DFT results

compound	symmetry	case	functional	remark	result
Ca3 Cu1 Pd1 (010)	P2₁/m, monoclinic	6.3 Å film	optB88-vdW	-	electron work function 1.86 eV
P1 V3	Pm3̄n, cubic	Se replacing P (Se_P), 1 in 8	r2SCAN	-	unit-cell edge length a 4.611 angstrom; ⟨dNN⟩ (dopant site, 12-fold coordination) 2.610 angstrom; relative change in volume per atom 0.741 %
CuAl2-type FeGe₂	-	Ru replacing Ge (Ru_Ge), 1 in 16	r2SCAN	-	substitutional energy 0.49 eV
Ta3NbV	C2/m	(010) surface, 6.8 Å film	r2SCAN	-	calculated energy gap 0.00 eV
Fe1 H3 Na1 (112̄0)	P6₃/mmc, hexagonal	7.5 Å film	r2SCAN	doubtful: it includes the strain energy of another functional's geometry	surface energy 0.42 J m-2
MgCdZn2O4	Cmmm	neutral Cd-on-Zn antisite, 32-atom cell	DD-r²SCANH	-	calculated maximum gap around the Fermi energy 3.396 eV; calculated energy gap between occupied and unoccupied states 3.396 eV
Cu3Au-type CrPt₃	-	Ru replacing Cr (Ru_Cr), 1 in 8	HSE06	doubtful	M_tot per cell 32.56 μB
tetragonal SiS2	I-42d	In substituting for Si, 1 in 16	PBEsol	-	substitutional energy 1.97 eV